Computed values

A bismuth-on-tellurium substitution (site 3 of 3) in Hf2Nb2S5Te3 in Pm (sublattice concentration 1/6) was studied in r2SCAN+rVV10 (remark: doubtful: the average over energy may be far from the value at the Fermi level itself, and can even change the other way), where its N(E) within ~0.4 eV of EF equals 0.466 states/eV per atom.
vanadium aluminium carbide MAX phase was studied in r2SCAN+SOC, where its N(E) within ~0.4 eV of EF equals 0.522 states/eV per atom.
Within TM, Pd2Se3 in R-3c is found to have a N(E) within ~0.4 eV of EF of 0.530 states/eV per atom.
Within LDA, CoMn2Sn in F-43m is found to have a N(E) within ~0.4 eV of EF of 1.252 states/eV per atom, a spin polarization P close to the Fermi level of -28.44 % and a largest local magnetic moment (spin contribution) of 3.001 Bohr magnetons.
An antimony-on-tin substitution (next to 2 Ge, 1 Si and 1 Sn) in Ge4Si5Sn3 in Cm (sublattice concentration 1/6) was studied in SCAN, where its N(E) within ~0.4 eV of EF equals 0.205 states/eV per atom.
Within r2SCAN, a titanium-on-niobium substitution in Hf2NbSb in P4/mmm (sublattice concentration 1/8) is found to have a N(E) within ~0.4 eV of EF of 0.658 states/eV per atom.
Within r2SCAN, a neutral yttrium monovacancy in CaPd6Y in P4/mmm (supercell size: 32 atoms) is found to have a N(E) within ~0.4 eV of EF of 0.730 states/eV per atom.
A cobalt-on-iridium substitution in Ir2PdY3 in Cmmm (25% Co doping) was studied in HISS, where its N(E) within ~0.4 eV of EF equals 0.353 states/eV per atom, its spin polarization P close to the Fermi level equals 13.71 %, its total spin moment ms of the cell equals 1.736 Bohr magnetons and its largest local magnetic moment (spin contribution) equals 1.865 Bohr magnetons.
AgCu3Sb4Sr2 in P-4m2 was studied in PBEsol, where its N(E) within ~0.4 eV of EF equals 0.297 states/eV per atom.
Within vdW-DF-cx, MgCu4Zn3 in P4/mmm is found to have a N(E) within ~0.4 eV of EF of 0.251 states/eV per atom.
MnFe2Co2 in P3m1 was studied in HSE06, where its N(E) within ~0.4 eV of EF equals 0.450 states/eV per atom, its spin polarization P close to the Fermi level equals -46.41 % and its largest local magnetic moment (spin contribution) equals 3.983 Bohr magnetons.
A two-dimensional (2D) nanosheet of C2F3Sc4 was studied in HSE06, where its N(E) within ~0.4 eV of EF equals 0.253 states/eV per atom.